Calculated properties

| Compound | Symmetry | System | Functional | Remark | Result |
|---|---|---|---|---|---|
| PdPt | P4/mmm | on the lattice of NiPt | PBE | without LO-TO splitting | highest phonon wavenumber at q = 0 (without LO–TO splitting) 282 cm⁻¹ |
| Mo₃ReS₆Se₂ | P6̄m2, #187 | uniaxial strain ∥ [11̄00]: +1.5%, transverse dimensions constant | PBE+D3(BJ) | - | average nearest-neighbor distance 2.421 Å; shortest Re–X distance (X in the first shell) 2.387 Å; largest Re–ligand distance in the first coordination shell 2.391 Å |
| B2 TiAl | Pm-3m | - | EAM (force field) | - | energy relative to the P-6m2 phase 10.42 meV atom⁻¹ |
| Zn5Se4Te | I-4m2 | +1.5% shear strain between [110] and [001] | AM05 | - | conduction-band effective mass 0.10 mₑ |
| AlB<sub>5</sub>P<sub>6</sub> | Cm | - | GFN1-xTB (tight binding) | - | average volume per atom 13.5 A^3/atom |
| Li<sub>2</sub>TaNbSe<sub>6</sub> | R3 | - | PBE | - | average volume per atom 22.3 A^3/atom |
| B31 NiSi | - | +1.2% [001] uniaxial strain | CHGNet 0.3.0 (machine-learned potential) | doubtful: it relaxed to a cell whose proportions differ from the given one's by over 8% | min. optical phonon freq. at Γ (imag. as negative) 88.06 cm⁻¹ |
| InAlN<sub>2</sub> | Pmn2<sub>1</sub> | - | PBEsol | - | average volume per atom 12.7 A^3/atom |